Simulation summary

glassy Si44H30C19O7 (2.209 g/cc) was studied in r2SCAN (remark: a learned potential made the glass), where its static dielectric constant equals 9.05.

glassy Te39.1As27Se22.9Si11 was studied in r²SCAN+D3 (remark: a learned potential made the glass), where its formation energy equals -0.0196 eV/atom.

Within r²SCAN with HSE06's shift, glassy Se66Si16Ge9Sb9 (remark: a learned potential made the glass; this method failed a lab check: Tauc gap, between like materials) is found to have a computed Tauc gap of 1.99 eV.

Within r2SCAN, glassy Al2O3-HfO2-SrO (molar ratio 60:24:16) (remark: a learned potential made the glass) is found to have a static dielectric constant of 9.91.

glassy Si0.21C0.35N0.14H0.3 (2.013 g/cc) was studied in r²SCAN with HSE06's shift (remark: a learned potential made the glass; this method failed a lab check: refractive index), where its refractive index at 633 nm equals 2.276.

glassy HfO2-Ta2O5-La2O3 (molar ratio 57.1:25:17.9) was studied in r²SCAN+rVV10 (remark: a learned potential made the glass), where its density equals 8.172 g/cm³, its Young's modulus equals 109 GPa, its mean coordination of the cations equals 6.45, its mean bond length equals 2.184 Å and its formation energy equals -3.51 eV/atom.

Within r²SCAN with HSE06's shift, glassy Si0.65B0.35O0.87N0.63 (remark: a learned potential made the glass) is found to have a computed Tauc gap of 4.88 eV and a refractive index at 633 nm of 1.652.

amorphous Fe51Co28B21 was studied in r2SCAN (remark: a learned potential made the glass), where its density equals 7.663 g/cm³, its mean coordination equals 12.3, its mean bond length equals 2.445 Å and its formation energy equals 0.00225 eV/atom.

Within r2SCAN, glassy La2O3-doped Al2O3 (13 mol% La2O3) (remark: a learned potential made the glass) is found to have a static dielectric constant of 10.8.

Within r²SCAN+rVV10, glassy Al2O3-HfO2-BaO (molar ratio 23.5:43.2:33.3) (remark: a learned potential made the glass) is found to have a density of 5.998 g/cm³, a Young's modulus of 85.8 GPa, a mean coordination of the cations of 5.73, a mean bond length of 2.257 Å and a formation energy of -3.43 eV/atom.

Within r2SCAN, melt-quenched amorphous Mo20W80 (remark: a learned potential made the glass) is found to have a density of 16.83 g/cm³, a mean coordination of 12.9, a mean bond length of 2.888 Å and a formation energy of 0.393 eV/atom.

Within r2SCAN, melt-quenched amorphous Fe53Ni24B18Al5 (remark: a learned potential made the glass) is found to have a density of 7.389 g/cm³, a mean coordination of 12.2, a mean bond length of 2.463 Å and a formation energy of -0.0349 eV/atom.

Within r²SCAN+rVV10, amorphous Zr51Hf49 oxynitride with 27% N (remark: a learned potential made the glass) is found to have a density of 7.758 g/cm³, a Young's modulus of 167 GPa, a mean coordination of the cations of 6.30, a mean bond length of 2.146 Å and a formation energy of -3.13 eV/atom.

Within r2SCAN, glassy In2O3-ZnO-HfO2 (molar ratio 61.3:29:9.7) (remark: a learned potential made the glass) is found to have a static dielectric constant of 15.4.

glassy HfO2-SiO2-Al2O3 (molar ratio 59.7:35.6:4.7) was studied in r2SCAN (remark: a learned potential made the glass), where its static dielectric constant equals 11.2.

glassy HfO2-Al2O3 (molar ratio 90.7:9.3) was studied in r²SCAN+rVV10 (remark: a learned potential made the glass), where its density equals 8.753 g/cm³, its Young's modulus equals 169 GPa, its mean coordination of the cations equals 6.17, its mean bond length equals 2.068 Å and its formation energy equals -3.66 eV/atom.

Within r²SCAN+rVV10, glassy HfO2-Y2O3 (molar ratio 94.2:5.8) (remark: a learned potential made the glass) is found to have a density of 9.196 g/cm³, a Young's modulus of 151 GPa, a mean coordination of the cations of 6.58, a mean bond length of 2.140 Å and a formation energy of -3.75 eV/atom.

Within r²SCAN+rVV10, glassy Se54Sb27In19 (remark: a learned potential made the glass) is found to have a density of 5.454 g/cm³, a Young's modulus of 25.0 GPa, a mean coordination of 3.12, a mean bond length of 2.699 Å and a formation energy of -0.323 eV/atom.

Within r²SCAN+rVV10, amorphous Si at 2.285 g/cm³ (remark: a learned potential made the glass) is found to have a Young's modulus of 119 GPa, a mean coordination of 3.97, a mean bond length of 2.359 Å, a formation energy of 0.252 eV/atom and a pressure of -0.34 GPa.

Within r2SCAN, amorphous Fe70P11C10Si9 (remark: a learned potential made the glass) is found to have a density of 6.863 g/cm³, a mean coordination of 11.5, a mean bond length of 2.500 Å and a formation energy of 0.0149 eV/atom.

amorphous Fe65Co18Nb17 was studied in r2SCAN (remark: a learned potential made the glass), where its density equals 8.114 g/cm³, its mean coordination equals 12.7, its mean bond length equals 2.644 Å and its formation energy equals 0.111 eV/atom.

Within r²SCAN with HSE06's shift, glassy Te45Sb40S15 (remark: a learned potential made the glass) is found to have a refractive index at 1550 nm of 4.734.

Within r²SCAN+rVV10, glassy SnO2-Ga2O3-In2O3-ZnO (molar ratio 76:9.4:7.6:7) (remark: a learned potential made the glass) is found to have a density of 6.339 g/cm³, a Young's modulus of 120 GPa, a mean coordination of the cations of 5.62, a mean bond length of 2.056 Å and a formation energy of -1.78 eV/atom.

Within r²SCAN with HSE06's shift, glassy Bi2O3-ZrO2-Ta2O5 (molar ratio 38.4:55.1:6.5) (remark: a learned potential made the glass) is found to have a computed Tauc gap of 3.37 eV and a refractive index at 633 nm of 2.313.

glassy Ta2O5-Bi2O3 (molar ratio 53:47) was studied in r²SCAN with HSE06's shift (remark: a learned potential made the glass), where its computed Tauc gap equals 3.90 eV and its refractive index at 633 nm equals 2.259.

glassy Se56Ge26As18 was studied in r2SCAN (remark: a learned potential made the glass), where its static dielectric constant equals 9.85.

glassy SnO2-In2O3-Ga2O3-ZnO (molar ratio 84:6.1:4.4:5.5) was studied in r²SCAN with HSE06's shift (remark: a learned potential made the glass), where its refractive index at 633 nm equals 2.063.

amorphous Sb10Se68Te22 was studied in r2SCAN (remark: a learned potential made the glass), where its static dielectric constant equals 19.3.

amorphous Zr87Si7Al6 oxide was studied in r2SCAN (remark: a learned potential made the glass), where its static dielectric constant equals 22.5.

amorphous B57Si24Ca19 oxide was studied in r²SCAN+rVV10 (remark: a learned potential made the glass), where its density equals 2.358 g/cm³, its Young's modulus equals 50.9 GPa, its mean coordination of the cations equals 3.99, its mean bond length equals 1.756 Å and its formation energy equals -2.80 eV/atom.

Within r2SCAN, amorphous Fe69Hf17B14 (remark: a learned potential made the glass) is found to have a density of 9.355 g/cm³, a mean coordination of 12.1, a mean bond length of 2.597 Å and a formation energy of -0.0104 eV/atom.

glassy Se55As33Ga12 was studied in r²SCAN+rVV10 (remark: a learned potential made the glass), where its density equals 4.518 g/cm³, its Young's modulus equals 20.1 GPa, its mean coordination equals 2.69, its mean bond length equals 2.431 Å and its formation energy equals -0.186 eV/atom.